Simulation summary

Task: estimate the DFT-PBEsol result for MgPb(100) (No. 51) (16.0 Å thick film).
Answer: work function 3.8 eV

Q: What does hybrid DFT (HSE06) give for Ge₂N₂O(010) (No. 36) (5.8 Å thick film)?
A: The IP is 7.2 eV.